Simulation summary

Bi substituting for Cu in CuZnO2 [P3m1] (25% Bi) was studied in r2SCAN, where its unit-cell parameter a equals 3.247 Å, its lattice parameter c equals 5.498 Å, its mean distance between the dopant and its 4 nearest neighbours equals 2.230 Å and its ΔV$_{atom}$/V$_{atom}$ equals 7.423 %.

Within PBEsol, Co$_{3}$GaAl$_{3}$ [R$\bar{3}$m, #166] is found to have a unit-cell parameter a of 7.945 Å and a lattice parameter c of 4.881 Å.

A calcium dopant on a niobium site (Ca$_{Nb}$) in C15 NbCo$_{2}$ (1-in-8 replacement) was studied in r2SCAN, where its unit-cell parameter a equals 6.717 Å, its mean distance between the dopant and its 16 nearest neighbours equals 2.892 Å and its ΔV$_{atom}$/V$_{atom}$ equals 1.933 %.

Within PBEsol, a nitrogen dopant on an oxygen site (N$_{O}$) in Sr$_{2}$HfCoO$_{6}$ [I4/mmm, #139] (1-in-18 replacement) is found to have a unit-cell parameter a of 5.523 Å, a lattice parameter c of 7.813 Å, a mean distance between the dopant and its 2 nearest neighbours of 1.947 Å and a ΔV$_{atom}$/V$_{atom}$ of 0.687 %.